First-principles data

Ca3Cu2 (space group P4/mbm), Zn substituting for Cu, 1 in 12
functional: PBEsol
substitution energy E_sub: -0.30 eV

Ca1 In2 Pd1 (space group Cmcm), (001) face, t_film = 7.7 Å
functional: r²SCAN+SOC
electron work function: 3.92 eV

HfSnO4 (space group P2/c)
functional: HSE06
formation energy: -2.63 eV atom⁻¹

WC-type RuB, Co at the Ru position (Co_Ru), 1/18 substitution
functional: PBEsol
electronic DOS in a window of about ±0.4 eV centered on the Fermi energy: 0.325 states/eV per atom

Ag1 Cu5 Pd2 (space group I4/mmm), neutral Pd-site vacancy (V_Pd), supercell size: 32 atoms, reference: pure elements
functional: PBEsol
formation enthalpy: 1.79 eV

Al4 Ir3 Rh1 (space group I4/mmm)
functional: r²SCAN
V/N: 13.4 Å^3/atom

LaRuNiGa2 (space group P4/nmm), neutral Ru-on-Ga antisite (5-fold site), 30-atom cell
functional: r²SCAN
avg. 1NN radial relaxation around the defect (+ outward, − inward): -0.088 Å
maximum host-atom displacement: 0.169 Å

Al1 Ga2 Zr1 (space group I-4m2), neutral Zr-site vacancy (V_Zr), cell size N_atoms = 36
functional: PBEsol
electronic DOS in a window of about ±0.4 eV centered on the Fermi energy: 0.343 states/eV per atom